Calculated properties

- N2ScY (space group P4/mmm): LDA elastic constant C44 147.2 GPa
- Sn2SSe (space group P4/mmm), on the lattice of Pb2SSe: LDA elastic constant C44 19.78 GPa
- Ag2BaMgO8P2 (space group P-3m1): SevenNet-0+D3(BJ) (machine-learned potential) elastic constant C44 28.56 GPa, Poisson's ratio (Hill average) 0.343, longitudinal speed of sound in a polycrystal 5.146 km/s, transverse speed of sound in a polycrystal 2.514 km/s, elastic Debye temperature 360.7 K
- SSeZr (space group P3m1): PET-OMat-S+D3(BJ) (machine-learned potential) elastic constant C44 15.30 GPa